First-principles data

With r²SCAN, we obtain for monoclinic As8MoNbTaW (Cm) a formation enthalpy of -0.37 eV atom⁻¹. Calculations on monoclinic HfS3SeSn (Cm) with LDA yield a formation enthalpy of -0.99 eV atom⁻¹. With MACE-MPA-0+D3(BJ) (machine-learned potential), we obtain for monoclinic Bi2Sb2Se3Te3 (Pm) a formation enthalpy of -0.28 eV atom⁻¹. With PET-MAD-S 1.6 (machine-learned potential), we obtain for ZnGeN2 (P21/c) a formation enthalpy of -0.29 eV atom⁻¹. With PBE, we obtain for monoclinic AlGaP2 (Cm) (remark: doubtful: it includes the strain energy of another functional's geometry) a formation enthalpy of -0.53 eV atom⁻¹. Calculations on defect chalcopyrite CdAl2Se4 (I-4) with PBEsol yield a formation enthalpy of -0.78 eV atom⁻¹. Calculations on rhombohedral PbSi7 (R3m) with LDA (remark: doubtful: it includes the strain energy of another functional's geometry) yield a formation enthalpy of 0.20 eV atom⁻¹. Calculations on tetragonal GeO4Sn (P-42_1m) with PBEsol yield a formation enthalpy of -1.75 eV atom⁻¹. Calculations on monoclinic Se4TiZr (P2/m) with PBE+D3(BJ) yield a formation enthalpy of -1.21 eV atom⁻¹. Calculations on Sb3AsP4 (P1) with PET-MAD-S 1.6+D3(BJ) (machine-learned potential) (remark: doubtful: it relaxed to a cell whose proportions differ from the given one's by over 8%) yield a formation enthalpy of 0.08 eV atom⁻¹. When IrO2 (P42/mnm) is measured, the formation enthalpy is -250 kJ/mol. Calculations on rutile iridium(IV) oxide with PBE (remark: doubtful) yield a formation enthalpy of -0.80 eV atom⁻¹. Experimentally, HfSiO4 (hafnon (zircon structure), I41/amd) has a formation enthalpy of -2050.6 kJ/mol, or -3.5422 eV/atom (298 K, drop solution calorimetry). With SevenNet-l3i5 (machine-learned potential), we obtain for monoclinic hafnium(IV) silicate (P2_1/c) a formation enthalpy of -2.95 eV atom⁻¹. With rev-vdW-DF2, we obtain for GaSc2BN4 (Aem2) (remark: doubtful: it includes the strain energy of another functional's geometry) a formation enthalpy of -1.28 eV atom⁻¹. With PET-MAD-S 1.6 (machine-learned potential), we obtain for ScNbS4 (P2/m) (remark: doubtful: it includes the strain energy of another functional's geometry) a formation enthalpy of -1.48 eV atom⁻¹. Calculations on monoclinic Al2As5Ga3 (Cm) with PBE+D3 (remark: doubtful: it includes the strain energy of another functional's geometry) yield a formation enthalpy of -0.42 eV atom⁻¹. With PBEsol, we obtain for orthorhombic O4TiV (Pmn2_1) a formation enthalpy of -2.72 eV atom⁻¹. With PBE+D3(BJ), we obtain for a sheet of HfSSe (P-3m1) (1 layer) a formation enthalpy of -1.42 eV atom⁻¹. Calculations on orthorhombic As2Br3Ca6Cl2I (Pmm2) with PBEsol yield a formation enthalpy of -1.89 eV atom⁻¹. With PBEsol, we obtain for hexagonal CuGeLa (P6_3/mmc) a formation enthalpy of -0.67 eV atom⁻¹. With r²SCAN, we obtain for ZnIn2Te3Se (Cm) a formation enthalpy of -0.56 eV atom⁻¹. With PET-OMAD-S (machine-learned potential), we obtain for monoclinic Cu2IN (C2) a formation enthalpy of 0.30 eV atom⁻¹. Calculations on a 2D sheet of monoclinic AsBi4ClTe4 (C2/m) (1 ML) with MACE-MPA-0+D3(BJ) (machine-learned potential) yield a formation enthalpy of -0.19 eV atom⁻¹. With PBE, we obtain for CaRh2O4 (Fd-3m) a formation enthalpy of -1.41 eV atom⁻¹. With PET-OMat-S (machine-learned potential), we obtain for orthorhombic CoSiV (Pnma) a formation enthalpy of -0.59 eV atom⁻¹. With MACE-MPA-0 (machine-learned potential), we obtain for cubic Nb3W5 (Im-3m) a formation enthalpy of -0.05 eV atom⁻¹. With PBE, we obtain for monoclinic C2GeSi3 (C2) (remark: doubtful: it includes the strain energy of another functional's geometry) a formation enthalpy of 0.12 eV atom⁻¹. With PET-OMat-S (machine-learned potential), we obtain for trigonal Ge2P2Te (P-3m1) (remark: doubtful: it includes the strain energy of another functional's geometry) a formation enthalpy of 0.11 eV atom⁻¹. With MACE-MPA-0 (machine-learned potential), we obtain for Mg2ZnPd (Fm-3m) a formation enthalpy of -0.43 eV atom⁻¹. Calculations on a 2D sheet of Cl3Hf2IP4Zr2 with PBEsol yield a formation enthalpy of -1.05 eV atom⁻¹. Experiment gives ZnTiO3 (R-3) a formation enthalpy of -309.1 kcal/mol (298 K). With PBEsol, we obtain for hexagonal zinc metatitanate a formation enthalpy of -2.46 eV atom⁻¹. Calculations on trigonal GaIn2S4 (P3m1) with PBEsol+D3(BJ) (remark: doubtful: it includes the strain energy of another functional's geometry) yield a formation enthalpy of -0.58 eV atom⁻¹. Calculations on monoclinic Ge5Si9 (C2) with PET-MAD-S 1.6 (machine-learned potential) yield a formation enthalpy of 0.00 eV atom⁻¹.